Simulation summary

r2SCAN predicts that VAsO₄ (P2₁/m) has a density of 3.34 g/cm³, an energy above competing phases of 44 meV/atom and a cohesive energy of 5.08 eV/atom.

r²SCAN+rVV10 gives LaPtGa (Pnma) a density of 10.50 g/cm³, an energy above competing phases of -24 meV/atom, a cohesive energy of 5.58 eV/atom and a states at Fermi level of 0.51 per eV per atom.

r2SCAN predicts that the (20-3) surface of Hf3TiWC4 (Cm) has a surface energy of 1.95 J/m².

r2SCAN gives BaTiO₃ (Pnma) a net magnetic moment of 0.00 μB per atom.

rev-vdW-DF2 gives TlGa₅O₈F₂ (C2/m) a calculated band gap of 1.10 eV.

r2SCAN gives the (1 0 1) surface plane of Sr₂Ca₃LaCu₂Zn₄Si₆ (C2/m) a surface energy of 1.02 J/m².

r2SCAN gives Ta2Co2AlGe (P-4m2) a spin polarisation of the current, negative for the minority spin of -43 %, a lowest plasma frequency of any direction of 2.68 eV, a highest plasma frequency of any direction of 2.94 eV, a resistivity times mean free path of 15.1 10⁻¹⁶ Ω m², a resistivity times mean free path, along the best axis of 14.1 10⁻¹⁶ Ω m² and a resistivity times mean free path, along the worst axis of 15.7 10⁻¹⁶ Ω m².

r2SCAN gives Ti₆RhGa (P6̄m2) a calculated band gap of 0.00 eV.

PBEsol gives the (001) surface of SiS2 (P42/nmc) an ionization potential of 5.53 eV.

r²SCAN+rVV10 gives Cs₃HgCl₅ (I4/mcm) a volume of 34.5 Å³ per atom.

r²SCAN+rVV10 gives PtVO₄ (I4₁md) a density of 8.35 g/cm³, an energy above competing phases of 7 meV/atom and a cohesive energy of 5.42 eV/atom.

PBEsol gives SrCaCu4 (Imm2) a density of 5.62 g/cm³ and a states at Fermi level of 0.38 per eV per atom.

HSE06 predicts that UPtGe (R3m) has a calculated band gap of 0.86 eV.

r2SCAN gives ScZr₈O₉ (P6̄) a formation energy of -2.95 eV per atom.

PBEsol predicts that the (2 0 1̄) surface plane of Ta₃AlSi₅ (C2) has a surface energy of 2.23 J/m².

r2SCAN predicts that LuAuO₂ (R3̄m) has a bulk modulus of 134 GPa.